Computed values

RPBE//r2SCAN+rVV10 gives the reaction Mg(DME)* + 2 F* → Mg vacancy + MgF2(DME)(g) (DME = 1,2-dimethoxyethane) at a top Mg atom (originally bonded to 5 F) on MgF2 surface with (110) orientation (1.58 nm² slab cell) (remark: not checked against measurements) a desorption energy of the etch product of 3.67 eV. HSE06 on r2SCAN geometries gives a Ga atom (neighbours O at 1.89, 1.94, 1.95 and 2.05 Å; H at 1.62 Å; nearest metal Ga at 2.73 Å; 1.62 Å from the defect) at interstitial H (charge -1; as H on metal; nearest metals Ga at 1.6 Å, Ga at 2.0 Å, Ga at 2.7 Å, Ga at 2.8 Å and Ga at 3.2 Å) in amorphous Ga2O3 (remark: such values missed their lab check; a learned potential made the glass; usually not the lowest form at this charge) a quadrupole coupling C_Q of ⁷¹Ga of -24.4 MHz and a field-gradient asymmetry η of 0.15. optB88-vdW//r2SCAN+rVV10 predicts that the reaction C6H6N* + H2 → aniline + H* at a full inhibitor layer of aniline (bound by aniline + OH* → C6H6N* + H2O; 3.9 per nm²) on amorphous Ta2O5 film surface with an areal OH density of 4.7/nm² (in-plane cell area 1.27 nm²) (remark: r2SCAN+rVV10 missed its lab check on layers' densities and losses; one patch of a glass that a learned potential made; the slab has a lower form) has an activation barrier (from the adsorbed state) of 1.33 eV, a transition-state energy (relative to the separated reactants) of 1.25 eV, a reaction energy (from the separated reactants to the adsorbed products) of 0.87 eV, a reaction energy (from the separated reactants to the separated products) of 1.71 eV and a desorption energy of the gaseous product of 0.85 eV. PBEsol predicts that polar orthorhombic Hf0.5Zr0.5O2 (space group Pca2_1) with 12.5% of the cations replaced by Ga and 12.5% by Nb (cell and ions relaxed to zero stress, single Hf12Zr12Ga4Nb4O64 SQS cell) has a mean static permittivity (at fixed strain) of 28.2, a static permittivity along the long axis a (at fixed strain) of 21.8, a static permittivity along b (at fixed strain) of 31.4 and a static permittivity along the polar axis c (at fixed strain) of 31.3. HSE06 on r2SCAN geometries gives an In atom (bonded to 5 O; 3.47 Å from the defect) at an O vacancy holding one H (charge +1; as H on metal; the missing O was bonded to 2 In and 2 Zn; nearest metals Zn at 2.0 Å, Zn at 2.0 Å, In at 2.1 Å, Zn at 3.2 Å and Ga at 3.3 Å) in amorphous InGaZnO4 quenched at 270 K/ps (remark: such values missed their lab check, which had only other elements; a learned potential made the glass; includes a lasting rearrangement of the glass) a quadrupole coupling C_Q of ¹¹⁵In of -277 MHz. HSE06 predicts that an arsenic dopant on an oxygen site (AsO) in quartz (silica) (P3221) (spin state with total moment 0 μB for defect charge +3 and 1 μB for defect charge +2) (remark: it has rearranged away from the named sites; an unsure charge correction; a lower state was found) has a mass-weighted displacement ΔQ between the charge states (+3/+2) of 6.14 amu^½ Å and a largest displacement of an atom between the charge states (+3/+2) of 0.58 Å. HSE06 predicts that CrB-type HfAl (r²SCAN meta-GGA geometry, axes labelled b, c, a from longest to shortest) has a ballistic conductance per area (across the (001) plane) of 0.427 ×10¹⁵ S/m², a ballistic conductance per area (across the (100) plane) of 0.822 ×10¹⁵ S/m², a ballistic conductance per area (across the (010) plane) of 0.392 ×10¹⁵ S/m², a ballistic conductance per area (across the (110) plane) of 0.804 ×10¹⁵ S/m², a ballistic conductance per area (across the (101) plane) of 0.737 ×10¹⁵ S/m² and a ballistic conductance per area (across the (011) plane) of 0.422 ×10¹⁵ S/m². transition-state theory on r2SCAN+rVV10 predicts that tetrakis(dimethylamido)hafnium adsorbed on a full inhibitor layer of butanethiol (bound by BuSH → C4H9S* + ½ H2; 6.1 per nm²), less one molecule per cell, on clean Cu(111) (in-plane cell area 1.48 nm²) (remark: not checked against measurements; with estimated vibrations) has a log10 of the rate constant of molecular desorption in s⁻¹ (150 °C) of 12.1.